When tetragonal ordered Sn$_{0.5}$Ge$_{0.5}$O$_{2}$ in P-42$_{1}$m is calculated with DFT (r2SCAN), the cell volume per atom is 11 Å³/atom.

When trigonal Ru$_{2}$Cu in P-3m1 is calculated with DFT (PBEsol), the theoretical density is 11.33 g/cm3, the average nearest-neighbour interatomic distance is 2.596 Å, the unit cell dimension a is 2.652 Å, the unit-cell parameter c is 6.392 Å and the average distance from Cu to its 12 nearest neighbors is 2.652 Å.

We ran SCAN on an atomically thin sheet of NbSe$_{2}$ (two layers, turned 180°, Se over Nb) and found that its density of states N(E) averaged over approximately E$_{F}$ ± 0.2 eV is 0.859 states/eV per atom.

When trigonal RbAu$_{3}$PI in P3m1 is calculated with DFT (PBE), the formation energy from the elements is -0.3 eV per atom.

When La2MnCoSiGe in Pm (2 + 2 superlattice) is calculated with DFT (PBEsol), the cell volume per atom is 20 Å³/atom.

We ran rev-vdW-DF2 on a sheet of HgGeSe2 (two layers, turned 180°, Se over Hg) and found that its unit cell dimension a is 4.122 Å, its average nearest-neighbour interatomic distance is 2.624 Å, its thickness t measured between outermost atomic centres is 12.74 Å and its center-to-center interlayer distance is 7.864 Å.

When cubic TiWAl$_{4}$ in F-43m is calculated with DFT (PBEsol) (remark: doubtful: it includes the strain energy of another functional's geometry), the formation energy from the elements is -0.1 eV per atom.

We ran DFT (LDA) on a sheet of InTe (two layers, parallel, Te over a hollow) and found that its interlayer binding energy of the bilayer is 0.225 J m⁻².

We ran rev-vdW-DF2 on monoclinic SbAsS$_{2}$I$_{2}$ in P2$_{1}$/m (4 + 4 superlattice) (remark: doubtful) and found that its hole effective mass (harmonic mean over directions) is 0.592 mₑ.

When hexagonal HfNbN$_{2}$ in P-6m2 is calculated with PET-OMat-S (machine-learned potential), the bulk elastic modulus is 288 GPa.

We ran PET-OMat-S (machine-learned potential) on rhombohedral Li$_{4}$GaBSb$_{2}$ in R-3m (2 + 2 superlattice) and found that its cell volume per atom is 17 Å³/atom.

We ran DFT (PBEsol) on tetragonal SrS$_{2}$ in I4/mmm and found that its cell volume per atom is 25 Å³/atom.

When wurtzite GaN in P63mc is calculated with DFT (PBE), the hole effective mass (harmonic mean over directions) is 0.383 mₑ. Experimentally, it has a hole mass of 0.6 m_e (300 K).

We ran MS2 on TiSiC2 in P63mc and found that its CBM effective mass is 0.72 mₑ.

When a sheet of BiSbSeTe2 (two layers, parallel, Te over Te) is calculated with SevenNet-l3i5+D3(BJ) (machine-learned potential), the interlayer binding energy of the bilayer is 0.211 J m⁻².

When CsVI3 in P63/mmc is calculated with LDA+U, the max. atomic spin moment m$_{s}$ is 2.711 Bohr magnetons. Experiment gives it an ordered moment of 1.6 μB (CsNiCl3 type, for V, extrapolated to 0 K).

We ran PET-MAD-S 1.6 (machine-learned potential) on BaAgAs in P63/mmc and found that its elastic constant C$_{44}$ is 29.19 GPa, its polycrystalline Poisson's ratio ν (Hill average) is 0.232, its polycrystalline longitudinal sound velocity is 3.840 km s⁻¹, its S-wave velocity of the polycrystalline material is 2.268 km s⁻¹ and its θ$_{D}$^el is 247.0 K.

When orthorhombic ordered Ta$_{0.5}$Nb$_{0.5}$As$_{0.5}$P$_{0.5}$ in Imm2 (1 + 1 superlattice) is calculated with LDA (VWN), the density of states N(E) averaged over approximately E$_{F}$ ± 0.4 eV is 0.227 states/eV per atom.

We ran DFT (LDA) on orthorhombic AgAuCuIn in Pmm2 (2 + 2 superlattice) and found that its density of states N(E) averaged over approximately E$_{F}$ ± 0.4 eV is 0.287 states/eV per atom.

We ran MS2 on orthorhombic ordered WGe$_{0.25}$Si$_{1.75}$ in Imm2 (remark: doubtful: it includes the strain energy of another functional's geometry) and found that its formation energy from the elements is -0.2 eV per atom.

We ran DFT (LDA) on TiSnS2TeSe in P3m1 (1 + 1 superlattice) and found that its density of states N(E) averaged over approximately E$_{F}$ ± 0.4 eV is 0.219 states/eV per atom.

When orthorhombic Co$_{2}$Pt$_{2}$CuNi in Pmn2$_{1}$ (2 + 2 superlattice) is calculated with PET-OMat-S (machine-learned potential), the bulk elastic modulus is 188 GPa.

When Ba3SrBi2 in Immm is calculated with DFT (PBE), the unit cell dimension a is 5.314 Å, the lattice constant b is 5.353 Å, the unit-cell parameter c is 18.99 Å, the theoretical density is 5.640 g/cm3, the average nearest-neighbour interatomic distance is 3.621 Å and the average distance from Bi to its 9 nearest neighbors is 3.750 Å.

We ran DFT (r2SCAN) on monoclinic InZnSiN$_{3}$ in Cc and found that its CBM effective mass is 0.25 mₑ.